transition-state theory on HSE06-D3(BJ)//r2SCAN+rVV10 gives HfCl4 adsorbed on a full inhibitor layer of butylphosphonic acid (bound by BuPO3H2 → PC4H10O3* + H*; 2.8 per nm²), less one molecule per cell, on native cobalt oxide, modelled as wurtzite CoO(0001) with 5.7 bridging OH/nm² (1.40 nm² supercell) (remark: not checked against measurements; with estimated vibrations) a Arrhenius activation energy of molecular desorption (250 °C) of 3.22 eV, a log10 of the rate constant of molecular desorption in s⁻¹ (150 °C) of -20.4, a log10 of the rate constant of molecular desorption in s⁻¹ (250 °C) of -13.1 and a log10 of the rate constant of molecular desorption in s⁻¹ (350 °C) of -8.1.